DFT results

formula & symmetry & system & method & remark & result \\
\hline
triclinic CuSeO3 & P-1, #2 & - & r²SCAN+D3(BJ) & not the ground state & min. optical phonon freq. at Γ (imag. as negative) 89.59 cm-1 \\
rhombohedral Ti2PtAl3 & R-3m, #166 & - & DFT (PBEsol) & - & min. optical phonon freq. at Γ (imag. as negative) 90.70 cm-1 \\
L12 TiAl3 & Pm-3m & +1.5% shear strain between [110] and [001] & HSE06 hybrid DFT & - & min. optical phonon freq. at Γ (imag. as negative) 266.7 cm-1 \\
trigonal Hg4Zn2S3Se3 & P3m1, #156 & -2.25% (0001) biaxial strain, out-of-plane dimension fixed & Stillinger-Weber (force field) & - & min. optical phonon freq. at Γ (imag. as negative) 26.93 cm-1 \\
hexagonal NbPtZn & P-6m2, #187 & - & DFT (PBEsol) & - & min. optical phonon freq. at Γ (imag. as negative) 88.47 cm-1; basal-plane resistivity due to electron-phonon scattering at 300 K 24.90 uOhm cm; phonon-induced electrical resistivity in the c direction at 300 K 8.857 uOhm cm; electron-phonon mass enhancement parameter λ 0.353; mean free path of electrons at 300 K 7.640 nm \\
cubic Ca4Pt & Pm-3m, #221 & constrained to the Ca4Ni lattice & PET-OMat-S (machine-learned potential) & - & min. optical phonon freq. at Γ (imag. as negative) 57.94 cm-1 \\
cubic Mn3Ga & Fm-3m, #225 & - & r2SCAN meta-GGA & doubtful & min. optical phonon freq. at Γ (imag. as negative) 147.4 cm-1 \\
phi-AgIn2 & I4/mcm, #140 & - & PET-OMAD-S (machine-learned potential) & - & min. optical phonon freq. at Γ (imag. as negative) 47.29 cm-1 \\
rhombohedral Ti2NiAl3 & R-3m, #166 & - & HSE06 hybrid DFT & - & min. optical phonon freq. at Γ (imag. as negative) 119.0 cm-1 \\
tetragonal Ba2AgCuTe2F2 & P-4m2, #115 & under 1 GPa pressure & r2SCAN meta-GGA & - & min. optical phonon freq. at Γ (imag. as negative) 10.70 cm-1; orientationally averaged electronic relative permittivity ε_r,∞ 5.934; long-wavelength refractive index n_∞ averaged over polarisation directions 2.436 \\
tetragonal Sc2B3N5 & I-4m2, #119 & under 2 GPa pressure & DFT (PBEsol) & - & min. optical phonon freq. at Γ (imag. as negative) -158.6 cm-1 \\
trigonal Sn6STe5 & P-3m1, #164 & - & MACE-MPA-0 (machine-learned potential) & - & min. optical phonon freq. at Γ (imag. as negative) -38.95 cm-1 \\
rhombohedral SrPbO3 & R-3, #148 & constrained to the BaPbO3 lattice & DFT (PBEsol) & - & min. optical phonon freq. at Γ (imag. as negative) 87.86 cm-1; orientationally averaged electronic relative permittivity ε_r,∞ 4.926; long-wavelength refractive index n_∞ averaged over polarisation directions 2.220 \\
tetragonal LiAgAl2Te4 & I-4, #82 & - & HSE06 hybrid DFT & - & min. optical phonon freq. at Γ (imag. as negative) 42.17 cm-1 \\
WCo2Cu & I4/mmm & on the lattice of WRh2Cu & DFT (PBEsol) & - & min. optical phonon freq. at Γ (imag. as negative) 60.85 cm-1 \\
triclinic HgGaBr4 & P-1, #2 & under 6 GPa pressure & r²SCAN+D3(BJ) & - & min. optical phonon freq. at Γ (imag. as negative) 26.31 cm-1 \\